First-principles data

r²SCAN + T-matrix and Boltzmann transport predicts that Se$_{O}$ in monoclinic gallium(III) oxide (threefold (two octahedral Ga neighbors) O site, neutral, 1e20 defects/cm³) (remark: this method missed its lab check; the longest shear waves are probably too slow) has an average phonon-defect scattering rate at 1 THz due to the mass difference only of 0.068 ns⁻¹. DD-PBE0 predicts that a-InGaZnO (In:Ga:Zn = 2:3:1) with one O atom replaced by N (at an O site originally bonded to Ga at 1.85 Å, Ga at 2.02 Å, In at 2.09 Å) (remark: a learned potential made the glass; not checked against measurements, and a related check on crystals missed; a single hole may be bound too weakly; one site in one model) has a (0/+) level's depth below the conduction band minimum of 0.84 eV and a (0/+) level relative to the valence band maximum of 2.85 eV.